{"compound": "BaMgTaN3", "space_group": "Cmcm", "method": "a learned potential, on slabs that it relaxed and DFT didn't", "average surface energy of the equilibrium crystal shape from slabs relaxed with a machine-learned potential rather than DFT [J m-2]": 0.92, "surface area share of the dominant form in the equilibrium morphology (slabs relaxed by ML potential, not DFT) [%]": 55, "flatness of the equilibrium crystal shape from slabs relaxed with a machine-learning potential rather than DFT": 2.11, "elongation of the Wulff polyhedron based on surface slabs relaxed by a machine-learned force field instead of DFT": 1.21, "Wulff shape sphericity (MLIP-relaxed slabs, no DFT relaxation)": 0.77}
{"compound": "AlBN₂", "space_group": "No. 33", "method": "r2SCAN", "density [g/cm3]": 3.43, "energy above the convex hull of competing phases [meV/atom]": 237, "cohesive energy (E_coh) [eV atom⁻¹]": 6.11}